DFT results

r2SCAN+rVV10 predicts that the band of the bend of OH bonded to Si (mixed with the Si-O stretch of OH bonded to Si; motion of the slab's own bonds; the 3rd highest in wavenumber of 3 such; one mode per cell) at the reacting site after the step O-H* + Mo(NtBu)2(NMe2)2 → O-Mo(NtBu)2(NMe2)* + HNMe2 on hydroxylated (101) face of α-cristobalite SiO<sub>2</sub> with 4.9 OH nm⁻² present as single silanols (lateral cell size 1.6 nm²) (remark: such values missed their lab check in r2SCAN+rVV10; the product may have lower forms) has a harmonic frequency ω of 877 cm-1.

RPBE at r2SCAN's lattice gives substitutional Fe on the Ga site complexed with a Be interstitial defect in wurtzite gallium nitride (#186) (charge +1, Cs symmetry, local vibrational mode: the 3rd highest of 7, in a phonon gap) (remark: its lab check passed, but had no case like this) a harmonic frequency ω of 485 cm-1.